{"compound": "rutile SnO2", "space_group": "P42/mnm, #136", "system": "point defect Mn_Sn, neutral, 3 unpaired electrons", "method": "r²SCAN", "on-site spring constant k_min of manganese in the most compliant direction [eV/Å²]": 19.7, "intermediate principal on-site spring constant k_mid of manganese [eV/Å²]": 21.3, "on-site IFC of Mn (stiffest axis) [eV/Å²]": 28.2}